{"formula": "LaNi9Ge4", "sg": "I4/mcm", "xc": "PBE", "ΔHf [eV/atom]": -0.41}